- ZrGa (114) in I41/amd: r²SCAN specific surface energy 1.9 J/m²
- Nb2V in I4/mmm, (101) surface: r²SCAN specific surface energy 2.4 J/m²
- Y3ScO6 (21-34) in R-3: r²SCAN specific surface energy 1.4 J/m²
- CaBi2 (150) in Cmcm: r2SCAN+rVV10 specific surface energy 0.6 J/m²